- Y3NTe3 [P21/c]: r²SCAN+rVV10 and r²SCAN hole Fröhlich coupling constant 1.06, h⁺ polaron binding energy 30 meV, polaron-renormalized hole effective mass 0.51 m₀, average ħω_LO 28 meV
- NbO2 [P21/c]: r2SCAN hole Fröhlich coupling constant 1.40, h⁺ polaron binding energy 89 meV, polaron-renormalized hole effective mass 2.8 m₀, average ħω_LO 62 meV
- As2SO6 [P21212]: r²SCAN+rVV10 and r²SCAN hole Fröhlich coupling constant 4.48, h⁺ polaron binding energy 262 meV, polaron-renormalized hole effective mass 5.9 m₀, average ħω_LO 55 meV
- WCaBa2N4 [Fddd]: r2SCAN hole Fröhlich coupling constant 3.21, h⁺ polaron binding energy 119 meV, polaron-renormalized hole effective mass 2.5 m₀, average ħω_LO 36 meV